Calculated properties

When Hf2Zr2C (space group P4/mmm, no. 123) (1 + 1 superlattice) is calculated with HSE06, the D(E) averaged from about 0.4 eV below to about 0.4 eV above EF is 0.857 states/eV per atom.

When WC-type tantalum(IV) carbide (space group P-6m2, no. 187) is calculated with rSCAN, the ΔHf is -0.31 eV per atom. In the lab, TaC (Fm-3m) shows a formation enthalpy of -34.3 kcal/mol, or -0.744 eV/atom (298 K).